Calculated properties

At the rev-vdW-DF2 level, the band of the bend of GeH bonded to two Ge and Si (2 modes per cell) at the reacting site after the step Si-H* + Hf(NMe2)4 → Si-Hf(NMe2)3* + HNMe2 on H-terminated Si<sub>0.5</sub>Ge<sub>0.5</sub>(100)-(2×1) (one H per dimer atom) (1.2 nm² cell) (remark: not checked against measurements; one random arrangement of the alloy; the product may have lower forms) shows an infrared intensity per cell for polarization perpendicular to the surface of 0.3 km/mol. According to rev-vdW-DF2, the band of the bend of OH bonded to Ga and In (mixed with the bend of OH bonded to two Zn; the lower in wavenumber of 2 such; one mode per cell) at the reacting site before the step O-SiH3* + H2O → O-SiH2(OH)* + H2 (earlier: SiH3(NiPr2) binds at O-H and loses NiPr2 as HNiPr2) on amorphous InGaZnO4 with 6.9 OH per nm² (1.2 nm² cell) (remark: not checked against measurements; one small patch, and a learned potential made the glass) has an infrared intensity per cell for polarization perpendicular to the surface of 2.4 km/mol. At the DFT (PBEsol) level, the band of the symmetric Si-O stretch of O bonded to C and Si (mixed with the skeletal bend at Si bonded to C and three O; the higher in wavenumber of 2 such; one mode per cell) at the reacting site after the step O-H* + SiPh(OMe)3 → O-SiPh(OMe)2* + MeOH on hydroxyl-terminated α-Al<sub>2</sub>O<sub>3</sub>(0001) (15.3 μ-OH/nm²) (1.4 nm² cell) (remark: not checked against measurements; the product may have lower forms; rough, from few k-points) shows a sum of the two in-plane components of the infrared intensity per cell of 160 km/mol. At the DFT (PBEsol) level, the band of the skeletal bend at CH bonded to two C and Hf (the lower in wavenumber of 2 such; 2 modes per cell) at the reacting site after the step HfCp(NMe2)3 → Hf(C5H5)(NMe2)2* + NMe2* on bare p(2x2) Si(100) slab with buckled Si–Si dimers (1.2 nm² cell) (remark: not checked against measurements; the product may have lower forms) shows an infrared intensity per cell for polarization perpendicular to the surface of 0.0 km/mol. At the DFT (PBEsol) level, the band of the O-H stretch of OH bonded to Ga (one mode per cell) at the reacting site after the step Ga-O-H* + HfCl4 → Ga-O-HfCl3* + HCl (earlier: GaMe3 binds at O-H and loses Me as CH4, then H2O replaces the grafted group's Me with OH, releasing CH4 (twice)) on hydroxylated α-cristobalite SiO<sub>2</sub>(101) (single silanols, 4.9 OH/nm²) (1.6 nm² cell) (remark: not checked against measurements; another conformer than in r2SCAN+rVV10; the product may have lower forms) shows an infrared intensity per cell for polarization perpendicular to the surface of 25 km/mol. According to rev-vdW-DF2, the band of the bend of GeH bonded to three Ge (4 modes per cell) at the reacting site before the step Ge-H* + HfCl4 → Ge-HfCl3* + HCl on H-terminated Ge(100)-(2×1) (one H per dimer atom) (1.3 nm² cell) (remark: not checked against measurements) has an infrared intensity per cell for polarization perpendicular to the surface of 0.6 km/mol. At the DFT (PBEsol) level, the band of the C-H stretch of CH3 bonded to N (mixed with the antisymmetric C-H stretch of CH3 bonded to N; the 2nd highest in wavenumber of 3 such; one mode per cell) at the reacting site after the step O-H* + Hf(NMe2)4 → O-Hf(NMe2)3* + HNMe2 on saturated AlN(10-10) with one Al–OH bond per topmost Al and one N–H bond per topmost N (0.9 nm² cell) (remark: not checked against measurements; the product may have lower forms; rough, from few k-points) shows a sum of the two in-plane components of the infrared intensity per cell of 5.3 km/mol. According to DFT (PBEsol), the band of the wag of H bonded to B and Ru (the higher in wavenumber of 2 such; one mode per cell) at the reacting site after the step BH3 → BH2* + H* on Ru(0001) (clean) (1.0 nm² cell) (remark: not checked against measurements; the product may have lower forms) has an infrared intensity per cell for polarization perpendicular to the surface of 0.2 km/mol.